CdHg₃Te₄ (No. 38)
functional: SCAN+rVV10
enthalpy of mixing ΔH_mix from the P42/mnm end members CdTe and HgTe: 4.649 meV per atom